crystal & symmetry & functional & remark & result \\
\hline
MgRu2Si & Cmcm & r2SCAN meta-GGA & - & ρ$_{calc}$ 7.46 g/cm³; energy above the lowest-energy combination of other phases 21 meV per atom; cohesive energy (E$_{coh}$) 5.15 eV per atom; total density of states (TDOS) at E$_{F}$ 0.38 per eV per atom \\
Cu2AlBSe4 & I-4 & r2SCAN meta-GGA & - & cell volume per atom 19.2 A^3/atom \\
TaMoN(001) [P4/nmm] deposited on ZrO$_{2}$(001) [P4$_{2}$/nmc] & - & r2SCAN+rVV10 with HSE06 band edges & this method failed a lab check: a barrier's change between two metals on one substrate & electron Schottky barrier 0.669 eV; hole Schottky barrier 5.02 eV \\
Mg$_{3}$Sb$_{2}$(10$\bar{1}$1) [P$\bar{3}$m1] with a CsBr(110) [Pm$\bar{3}$m] overlayer & - & r2SCAN+rVV10 & - & interfacial work of separation 0.358 J/m2; shortest interatomic distance across the interface 2.61 Å; interface dipole Δ -0.802 eV \\
CuGaS$_{2}$(110) [I$\bar{4}$2d] with a GdAlO$_{3}$(100) [Pnma] overlayer & - & r2SCAN+rVV10 & - & interfacial work of separation 1.40 J/m2; shortest interatomic distance across the interface 1.90 Å; interface dipole Δ -1.11 eV \\
ScTiAs & P4/nmm & r2SCAN meta-GGA & - & work of adhesion at the interface with Cu(001) calculated with the r2SCAN functional 1.98 J/m2; interfacial energy with Cu(001) (r2SCAN) 0.94 J/m2; wetting ratio W$_{ad}$/2γ with Cu(001) (r²SCAN) 0.566 \\
ZrSe$_{3}$(101) [P2$_{1}$/m]/Si$_{3}$N$_{4}$(10$\bar{1}$0) [P31c] heterojunction, lattice match 2 & - & r2SCAN+rVV10 with HSE06 band edges & - & barrier height for holes going from ZrSe$_{3}$ to Si$_{3}$N$_{4}$ 0.909 eV; barrier height for electrons going from Si$_{3}$N$_{4}$ to ZrSe$_{3}$ -4.29 eV \\
Pd$_{16}$S$_{7}$(110) [I$\bar{4}$3m] deposited on SnSe(010) [Cmcm] & - & r2SCAN+rVV10 with HSE06 band edges & this method failed a lab check: a barrier's change between two metals on one substrate & electron Schottky barrier -0.00427 eV; hole Schottky barrier 0.494 eV \\
RbHgF$_{3}$(110) [Pm$\bar{3}$m]/Si(110) [Fd$\bar{3}$m] heterojunction & - & r2SCAN+rVV10 with HSE06 band edges & - & barrier height for holes going from RbHgF$_{3}$ to Si -1.84 eV; barrier height for electrons going from Si to RbHgF$_{3}$ -0.728 eV \\
SrS$_{2}$(100) [I4/mcm] with a ZnCl$_{2}$(100) [Pna2$_{1}$] overlayer & - & r2SCAN+rVV10 & - & interfacial work of separation 1.01 J/m2; shortest interatomic distance across the interface 2.25 Å; interface dipole Δ 0.563 eV \\
PbPd in contact with ZrO$_{2}$ & - & r2SCAN meta-GGA & a learned potential made the glass; this method failed a lab check: effective work function on HfO₂ & effective work function of the metal on the dielectric 4.20 eV \\
Ni$_{3}$P(110) [I$\bar{4}$] deposited on BaZrO$_{3}$(100) [Pm$\bar{3}$m] & - & r2SCAN+rVV10 with HSE06 band edges & this method failed a lab check: a barrier's change between two metals on one substrate & electron Schottky barrier 1.46 eV; hole Schottky barrier 3.22 eV \\